Computed values

Within LDA on PBEsol geometries, randomly placed Al vacancies in Cu3Al (Pmmn) (6.2 per 100 lattice sites, or 25% of the Al sites) is found to have a DOS at EF of 0.31 states/(eV atom).